First-principles data

[DFT (LDA)] AlAu₄GaY₆ (space group No. 139): density of states within about 0.4 eV of the Fermi energy = 0.671 states/eV per atom
[DFT-PBEsol] (110)-oriented ordered W₀.₆₂₅Mo₀.₃₇₅ surface (space group No. 123), film 6.7 angstroms in thickness (remark: doubtful): density of states within about 0.2 eV of the Fermi energy = 0.989 states/eV per atom
[PET-MAD-S 1.6 (machine-learned potential)] TiW (space group No. 59), neutral vacancy on the Ti sublattice (next to 6 Ti and 8 W), 32-atom host supercell, Ti-rich regime: formation energy E_f = 2.25 eV
[DFT-r2SCAN] Ba3InSe4Cl (space group I4/mcm), neutral In interstitial, 36-atom cell, from the pure elements (remark: doubtful: a missing or small moment may come from starting with too little spin, or none): formation energy E_f = 2.75 eV
[DFT-HSE06] (100)-oriented MnNi₃ surface (space group No. 139), film 7.0 angstroms in thickness: density of states within about 0.2 eV of the Fermi energy = 0.230 states/eV per atom, spin polarization ratio near the Fermi energy = -12.66 %, maximum local spin moment = 4.191 μ_B
[DFT-r2SCAN] Mg₂Pb₂S₅Sn (space group No. 166): computed band gap = 0.18 eV
[PET-MAD-S 1.6 (machine-learned potential)] Hf3NiO (space group Cmcm): atomic volume = 15.4 Å^3/atom
[DFT-HSE06] Sr2RhCoSi2 (space group P-4m2): stiffness matrix element C33 = 30.26 GPa, stiffness matrix element C44 = 17.32 GPa, isotropic Poisson ratio (VRH) = 0.190
[BEEF-vdW] NiWO4 (space group P21/c), (010) surface, 7.0 Å film: E_vac − E_CBM = 6.56 eV
[r2SCAN+rVV10] ordered GaP₀.₁₂₅As₀.₈₇₅ (space group No. 8), Zn substituting for Ga (site 2 of 8), 1 of 16 replaced (remark: doubtful: it includes the strain energy of another functional's geometry): energy of substitution = 0.80 eV
[DFT-PBEsol] B₂Ti₂W (space group No. 127) (remark: without LO-TO splitting): highest optical phonon frequency at Γ = 675 1/cm
[SOGGA11] Sc6P2S3O (space group P-1): density of states within about 0.4 eV of the Fermi energy = 0.409 states/eV per atom